DFT results

formula & space group & system & method & remark & result \\
\hline
IrCuAl2 & Fm-3m & - & HSE06 & without LO-TO splitting & top zone-centre optical mode 318 cm⁻¹ \\
K2MnCl4Br2 & I4/mmm & +2.4% biaxial strain in the (001) plane & r2SCAN & - & magnetic moment per atom 0.33 μB per atom \\
MgZnSe2 & R-3m & -2% biaxial strain in the (0001) plane & PBEsol & doubtful & direction-averaged lattice contribution to the thermal conductivity at 300 K 1.767 W/m·K; 300 K lattice thermal conductivity (LTC) transverse to the c axis 1.725 W/m·K; phonon thermal conductivity along the c-axis at 300 K 1.852 W/m·K; isotropic average of the lattice thermal conductivity tensor at 300 K in the absence of isotopic disorder 1.781 W/m·K \\
Pb2SiS4 & P21/m & - & HSE06 & - & calculated electronic band gap 2.57 eV \\